First-principles data

crystal & case & method & remark & result \\
\hline
the reaction AlI3* → AlI2* + I* on Al/Ir-terminated IrAl(110) precovered with 9.8 F per nm² & 1.02 nm² cell & harmonic transition-state theory on r²SCAN+rVV10//rev-vdW-DF2 & the same calculation in rev-vdW-DF2 missed its lab check on clean surfaces' barriers; the layer has a lower arrangement that the search missed; the barrier may be too high, as the path starts above the reactants' lowest state; the saddle has no imaginary mode on a rigid slab; the surface itself rearranges; the layer rearranges into a higher form than its reference, and a lower one may exist; the search may have missed a lower arrangement of the layer; may include a further rebuilding of the surface; may be too fast, as any rise to the separated fragments isn't counted & log10 of the reaction probability per collision from the gas (300 °C, if the layer doesn't block it) 0.0 \\
the reaction N2H4* → NH2NH* + H* on Ru(10-15) precovered with 1.8 acac per nm² & 1.69 nm² cell, acac: acetylacetonate & harmonic transition-state theory on optB88-vdW//rev-vdW-DF2 & the same calculation in rev-vdW-DF2 missed its lab check on clean surfaces' barriers; any barrier to entering the layer is left out & log10 of the reaction probability per collision from the gas (300 °C, if the layer doesn't block it) 0.0 \\
Ir(CH2CHCH2)(CO)3* → Ir(CH2CHCH)(CO)3* + H* on Ir(111) precovered with 5.6 CO/nm² & A = 1.61 nm² & harmonic transition-state theory on optB88-vdW//rev-vdW-DF2 & the same calculation in rev-vdW-DF2 missed its lab check on clean surfaces' barriers; the barrier may be far too high, as the path may not begin at the reactant's lowest pose; may be too fast, as any rise to the separated fragments isn't counted & log10 of the reaction probability per collision from the gas (300 °C, if the layer doesn't block it) 0.0 \\
reaction AlH3(N(CH3)3)* → AlH3* + N(CH3)3* on Rh(111) precovered with 2.5 Me-amd per nm² & 1.57 nm² cell, Me-amd: N,N'-dimethylacetamidinate & harmonic transition-state theory on r²SCAN+rVV10//rev-vdW-DF2 & the same calculation in rev-vdW-DF2 missed its lab check on clean surfaces' barriers; no saddle, and the path may rise further; the slab's lower magnetic state isn't used; may be too fast, as any rise to the separated fragments isn't counted & log10 of the reaction probability per collision from the gas (300 °C, if the layer doesn't block it) 0.0 \\
elementary step Si2H6* → SiH3SiH2* + H* on the Ni/Si-terminated NiSi(111) surface precovered by 1.3 iPr-amd nm⁻² & 1.54 nm² cell, iPr-amd: N,N'-diisopropylacetamidinate & harmonic transition-state theory on optB88-vdW//rev-vdW-DF2 & the same calculation in rev-vdW-DF2 missed its lab check on clean surfaces' barriers; the layer rearranges into a higher form than its reference, and a lower one may exist; the barrier may be far too high, as the top wasn't joined to the reactant; any barrier to entering the layer is left out; no saddle, as the path falls straight to the products & log10 of the reaction probability per collision from the gas (300 °C, if the layer doesn't block it) -2.0 \\
the reaction N2H4* → NH2NH* + H* on Mo(321) precovered with 12.6 NH per nm² & 1.11 nm² cell & harmonic transition-state theory on optB88-vdW//rev-vdW-DF2 & the same calculation in rev-vdW-DF2 missed its lab check on clean surfaces' barriers; any barrier to entering the layer is left out & log10 of the reaction probability per collision from the gas (300 °C, if the layer doesn't block it) 0.0 \\
NiCl2* → NiCl* + Cl* on δ-Ni2Si(100) (b < a < c), Ni-terminated, 13.4 Si nm⁻² precoverage & A = 1.05 nm² & harmonic transition-state theory on r²SCAN+rVV10//rev-vdW-DF2 & the same calculation in rev-vdW-DF2 missed its lab check on clean surfaces' barriers; the saddle is mainly another motion than the bond's breaking & log10 of the reaction probability per collision from the gas (300 °C) 0.0 \\
reaction Co(iPr-amd)2* → Co(CH3CH(CH3)NC(CH2)NCH(CH3)CH3)(iPr-amd)* + H* on Si-terminated CoSi2(111) precovered with 6.1 H per nm² & 1.49 nm² cell, iPr-amd: N,N'-diisopropylacetamidinate & harmonic transition-state theory on optB88-vdW//rev-vdW-DF2 & the same calculation in rev-vdW-DF2 missed its lab check on clean surfaces' barriers; any barrier to entering the layer is left out; may be too fast, as any rise to the separated fragments isn't counted & log10 of the reaction probability per collision from the gas (300 °C, if the layer doesn't block it) 0.0 \\
reaction Si3H8* → SiH3SiH2* + SiH3* on Si-terminated NbSi2(10-12) precovered with 7.8 CH3 per nm² & A = 1.53 nm² & harmonic transition-state theory on RPBE//rev-vdW-DF2 & the saddle has no imaginary mode on a rigid slab; the surface itself rearranges; the layer rearranges into a higher form than its reference, and a lower one may exist; may include a further rebuilding of the surface; further bonds break past the saddle & log10 of the reaction probability per collision from the gas (300 °C, if the layer doesn't block it) -26.3 \\
reaction Cu(P(CH3)3)(acac)* → Cu(acac)* + P(CH3)3* on Al-terminated θ-CuAl2(001) precovered with 5.5 CH3 per nm² & 1.83 nm² cell, acac: acetylacetonate & harmonic transition-state theory on r²SCAN+rVV10//rev-vdW-DF2 & the same calculation in rev-vdW-DF2 missed its lab check on clean surfaces' barriers; the saddle has no imaginary mode on a rigid slab; the surface itself rearranges; the layer rearranges into a higher form than its reference, and a lower one may exist; may be too fast, as any rise to the separated fragments isn't counted; further bonds break past the saddle & log10 of the reaction probability per collision from the gas (300 °C, if the layer doesn't block it) 0.0 \\
SiH3CH3* dissociation to CH3* and SiH3* on the Si-terminated TaSi2(10-12) surface at a precoverage of 17.7 Ta nm⁻² & A = 1.53 nm² & harmonic transition-state theory on RPBE//rev-vdW-DF2 & the layer has a lower arrangement that the search missed; the barrier may be too high, as the path starts above the reactants' lowest state & log10 of the reaction probability per collision from the gas (300 °C) 0.0 \\
Si3H8* → SiH3SiH2* + SiH3* on silicon-terminated C54-TiSi2(111) with 5.9 preadsorbed I/nm² & A = 1.36 nm² & harmonic transition-state theory on optB88-vdW//rev-vdW-DF2 & the same calculation in rev-vdW-DF2 missed its lab check on clean surfaces' barriers; the layer has a lower arrangement that the search missed; the layer rearranges into a higher form than its reference, and a lower one may exist & log10 of the reaction probability per collision from the gas (300 °C, if the layer doesn't block it) -14.0 \\
dissociation of adsorbed AlI3 into adsorbed AlI2 and I on Al/Co-terminated CoAl(110) with 6.6 preadsorbed Cl atoms per nm² & A = 0.91 nm² & harmonic transition-state theory on rev-vdW-DF2 & this method missed its lab check on clean surfaces' barriers; the saddle has no imaginary mode on a rigid slab; the layer rearranges into a higher form than its reference, and a lower one may exist; any barrier to entering the layer is left out; may be too fast, as any rise to the separated fragments isn't counted & log10 of the reaction probability per collision from the gas (300 °C, if the layer doesn't block it) -0.3 \\
the reaction AlI3* → AlI2* + I* on Al-terminated Al3Ta(110) precovered with 7.2 Br per nm² & 1.4 nm² cell & harmonic transition-state theory on rev-vdW-DF2 & this method missed its lab check on clean surfaces' barriers; the layer has a lower arrangement that the search missed; the surface itself rearranges; counts from the reactant's rearranged layer; may include a further rebuilding of the surface; any barrier to entering the layer is left out; may be too fast, as any rise to the separated fragments isn't counted & log10 of the reaction probability per collision from the gas (300 °C, if the layer doesn't block it) -1.7 \\